{"formula": "rhombohedral BaGa₂O(BO₃)₂", "sg": "No. 155", "xc": "r²SCAN", "remark": "has imaginary modes", "electronic permittivity": 2.56, "refractive index": 1.60, "birefringence": 0.038, "reflectance below the gap": 0.053, "electronic polarisability [Å³ per formula unit]": 15.4, "highest polar longitudinal frequency [cm-1]": 1372}
{"formula": "cubic Ba₂MnSnO₆", "sg": "No. 225", "xc": "r2SCAN+U and HSE06", "electronic permittivity": 5.53, "ionic permittivity": 15.7, "refractive index": 2.35, "birefringence": 0.000, "reflectance below the gap": 0.163, "electronic polarisability [Å³ per formula unit]": 18.6}
{"formula": "cubic AgBi₅S₈", "sg": "No. 216", "xc": "r2SCAN and r2SCAN+rVV10", "electronic permittivity": 9.48, "ionic permittivity": 15.9, "refractive index": 3.08, "birefringence": 0.000, "reflectance below the gap": 0.260, "electronic polarisability [Å³ per formula unit]": 68.1}
{"formula": "RbSm3F10", "sg": "Fm-3m", "xc": "r²SCAN", "electronic permittivity": 2.39, "ionic permittivity": 6.11, "refractive index": 1.55, "birefringence": 0.000, "reflectance below the gap": 0.046, "electronic polarisability [Å³ per formula unit]": 15.8}
{"formula": "monoclinic PtSnSe₄", "sg": "No. 12", "xc": "HSE06", "electronic permittivity": 11.5, "refractive index": 3.39, "birefringence": 0.701, "reflectance below the gap": 0.296, "electronic polarisability [Å³ per formula unit]": 26.5}
{"formula": "Th2S3-type Ti₂O₃", "xc": "HSE06", "electronic permittivity": 10.9, "refractive index": 3.29, "birefringence": 0.994, "reflectance below the gap": 0.285, "electronic polarisability [Å³ per formula unit]": 8.45, "measured": "Ti2O3 (R-3c): electronic permittivity 31.2 (in the basal plane, IR reflectance oscillator fit)"}
{"formula": "trigonal TiSnGeO₆", "sg": "No. 163", "xc": "r²SCAN", "electronic permittivity": 4.91, "ionic permittivity": 16.1, "refractive index": 2.22, "birefringence": 0.165, "reflectance below the gap": 0.143, "electronic polarisability [Å³ per formula unit]": 12.7}
{"formula": "orthorhombic HfGeS₃", "sg": "No. 62", "xc": "HSE06", "electronic permittivity": 6.79, "refractive index": 2.61, "birefringence": 0.414, "reflectance below the gap": 0.198, "electronic polarisability [Å³ per formula unit]": 18.1}